{"compound": "PbGe₃Te₄", "space_group": "R3m", "system": "pressurized to 3 GPa", "method": "PET-OMat-S (machine-learned potential)", "average volume per atom [Å³/atom]": 28.7}
{"compound": "TiMo", "space_group": "C2/m", "method": "HSEsol", "average volume per atom [Å³/atom]": 15.4}